Calculated properties

Q: What does BEEF-vdW give for InS3Si in P-31m?
A: The E_form is -0.64 eV per atom.

Task: estimate the hybrid DFT (HSE06) result for Co3CrTa2 in R-3m.
Answer: calculated energy band gap 0.00 eV

Q: What does DFT (r2SCAN) give for BiF5Ge in C2/c?
A: The E_form is -2.33 eV per atom.

Task: estimate the r2SCANh result for SSn in Cmc21 (-4.5% biaxial strain in the (001) plane).
Answer: calculated direct band gap 1.938 eV
In the lab, unstrained SSn (α, orthorhombic) shows a smallest direct gap of 1.3 eV.